DFT results

Calculations on an additional He atom in a-W₂N (mean over cells, most stable site half filled in equilibrium with ideal He gas) with RPBE on rescaled r²SCAN geometries (remark: not checked against measurements; a cell of the glass isn't fully settled; a learned potential made the glass) yield a log10 of the gas pressure in bar (25 °C) of 26.7, a log10 of the gas pressure in bar (100 °C) of 22.5 and a log10 of the gas pressure in bar (400 °C) of 15.2.
Calculations on the first transition state (TS1) of Si–Ge bond cleavage by H2O, assisted by H₃PO₄, in the SiH(OH)₂-GeH₃ cluster model of SiGe in water (3 further explicit waters, etchant at 1 mol/L, associative path; at this point: Si-O forms and H transfer) with ωB97M-V/SMD//B3LYP-D4 yield a Si-Ge Wiberg bond order (bond to the leaving group) of 0.88, an intrinsic atomic orbital charge on the central Si of 1.27 e, an intrinsic atomic orbital charge on the leaving Ge of 0.12 e and a Si-O Wiberg bond order (forming bond) of 0.41.
With HSE06 on r²SCAN geometries, we obtain for an O atom (bonded to 5 Zn; to 4 Zn without the defect; 3.53 Å from the defect) at an O vacancy with one H 4.0 Å away (charge -1; as H on metal; the missing O was bonded to 4 Zn; the metals nearest to the vacant site are In at 1.9 Å, Zn at 2.0 Å, Zn at 2.0 Å, Zn at 2.0 Å and In at 3.2 Å) in amorphous In-Zn oxide (In:Zn = 1:5) (remark: such values missed their lab check; a learned potential made the glass; it may ionize in a larger cell; metals trap two of the electrons, and in HSE06 such forms are almost never as stable as charge +1) a quadrupole coupling C_Q of ¹⁷O of -2.77 MHz.
With DD-PBE0 on HSE06 geometries, we obtain for Al on Hf's site next to Sn on Hf's site in monoclinic HfO2 in P21/c (charge 0, spin 1/2, about C1 symmetry, nucleus: Al with 6 O at 1.85 to 2.11 Å, part of the defect, 2.11 Å from the atom with the most spin) (remark: a lower, rearranged state exists; the isotropic part lacks core polarization) an isotropic ²⁷Al hyperfine coupling a of -14.8 MHz and an axial ²⁷Al hyperfine coupling b (A∥ = a + 2b) of 0.85 MHz.